DFT results

Crystal & Symmetry & Method & Remark & Highest phonon wavenumber at q = 0 (without LO–TO splitting) [cm-1] \\
\hline
YSc$_{3}$Ga$_{2}$N$_{6}$ & Pmm2 & PET-MAD-S 1.6+D3(BJ) (machine-learned potential) & without LO-TO splitting & 701 \\